DFT results

## InCo₂Y (Pmma, #51)
GGA-PBEsol results
average DOS within approximately ±0.2 eV of the Fermi level: 1.323 states/eV per atom
spin polarisation in the vicinity of the Fermi level: -54.41 %
largest local magnetic moment (spin contribution): 1.358 μ_B